Compound, Space group, Case, Theory, Remark, Result
HfZrO₄, "P1̄, triclinic", "Li_Zr, an ordered alloy, with the pure elements as reservoirs", r2SCAN with HSE06 band edges, an unsure finite-size correction; not checked against measurements, formation energy with Fermi level in mid gap 7.35 eV; most stable charge with Fermi level in mid gap -3 e
O vacancy near the interface of amorphous SiO₂ on single-layer MoS₂, -, "5.1 Å into the amorphous SiO2 from interface 1, at a site bonded to 2 Si", r2SCAN+rVV10, one site in one model; a metastable level in HSE06; not converged with the cell's size; the same calculation in HSE06 missed its lab check, transition level above valence band of monolayer MoS2 (+2/+1) 0.54 eV
AlN(101̄0) with one OH adsorbed at each top-layer Al site and one H at each top-layer N site, -, "F atom (in F6W; bonded to W, and to Al of the surface; one of 2 alike) of reacted WF6 (turned into F6OW (with O from the slab, on Al)), coverage 1.08 per nm²", r2SCAN+rVV10, "the surface is metastable, as it has a lower form; other products may be lower", bond length F-W 2.23 Å; bond length F-Al (to the surface) 1.98 Å; height above the adsorbate-free surface's top heavy atom -0.2 Å
cubic diamond (C), -, "Ag_C, charge -2, spin 1/2, about Cs symmetry, nucleus: C with 4 C at 1.49 to 1.56 Å, 1.49 Å from the atom with the most spin, mean of 3 alike", DD-PBE0 on HSE06 geometries, -, isotropic ¹³C hyperfine coupling a -16.9 MHz; axial ¹³C hyperfine coupling b (A∥ = a + 2b) -0.57 MHz; net spin on the atom (in its Voronoi cell) -0.002 electrons